Simulation summary

- GeSiO4 (space group I-4): r2SCAN (remark: with most of the surface rearranged) elongation ratio of the Wulff shape 1.344, flatness of the minimum-surface-energy crystal shape 1, Wulff-shape surface energy Σγ_hkl A_hkl/ΣA_hkl 1.35 J m⁻², 5 nm particle formation energy -2.201 eV atom⁻¹
- CsC2N5 (space group C2/c): r2SCAN elongation ratio of the Wulff shape 1.39, flatness of the minimum-surface-energy crystal shape 1.73, fractional area of the dominant set of symmetry-equivalent faces on the Wulff polyhedron 28 %, Wulff-shape surface energy Σγ_hkl A_hkl/ΣA_hkl 0.11 J m⁻², 5 nm particle formation energy 0.071 eV atom⁻¹, sphericity Ψ of the equilibrium particle shape 0.83
- CaZnGa6 (space group P4/mmm): r2SCAN elongation ratio of the Wulff shape 1.23, flatness of the minimum-surface-energy crystal shape 1, fractional area of the dominant set of symmetry-equivalent faces on the Wulff polyhedron 37 %, Wulff-shape surface energy Σγ_hkl A_hkl/ΣA_hkl 0.70 J m⁻², 5 nm particle formation energy -0.149 eV atom⁻¹, sphericity Ψ of the equilibrium particle shape 0.95
- Ta5W4 (space group I4/mmm): r2SCAN elongation ratio of the Wulff shape 1.01, flatness of the minimum-surface-energy crystal shape 1, fractional area of the dominant set of symmetry-equivalent faces on the Wulff polyhedron 44 %, Wulff-shape surface energy Σγ_hkl A_hkl/ΣA_hkl 3.07 J m⁻², 5 nm particle formation energy 0.322 eV atom⁻¹, sphericity Ψ of the equilibrium particle shape 0.95
- Ti4GeSi7 (space group P-1): r2SCAN elongation ratio of the Wulff shape 1.04, flatness of the minimum-surface-energy crystal shape 1.02, Wulff-shape surface energy Σγ_hkl A_hkl/ΣA_hkl 1.591 J m⁻², 5 nm particle formation energy -0.339 eV atom⁻¹, sphericity Ψ of the equilibrium particle shape 0.94
- Mg4In5Ga (space group P-1): r2SCAN+rVV10 elongation ratio of the Wulff shape 1.06, flatness of the minimum-surface-energy crystal shape 1.03, fractional area of the dominant set of symmetry-equivalent faces on the Wulff polyhedron 21 %, Wulff-shape surface energy Σγ_hkl A_hkl/ΣA_hkl 0.638 J m⁻², 5 nm particle formation energy 0.027 eV atom⁻¹, sphericity Ψ of the equilibrium particle shape 0.91
- Hf2S3 (space group C2/m): r2SCAN elongation ratio of the Wulff shape 1, flatness of the minimum-surface-energy crystal shape 1.12, fractional area of the dominant set of symmetry-equivalent faces on the Wulff polyhedron 54 %, Wulff-shape surface energy Σγ_hkl A_hkl/ΣA_hkl 0.613 J m⁻², 5 nm particle formation energy -1.653 eV atom⁻¹, sphericity Ψ of the equilibrium particle shape 0.85
- Ti6O2N (space group P-31m): r2SCAN elongation ratio of the Wulff shape 1.04, flatness of the minimum-surface-energy crystal shape 1, fractional area of the dominant set of symmetry-equivalent faces on the Wulff polyhedron 41 %, Wulff-shape surface energy Σγ_hkl A_hkl/ΣA_hkl 2.04 J m⁻², 5 nm particle formation energy -1.593 eV atom⁻¹, sphericity Ψ of the equilibrium particle shape 0.95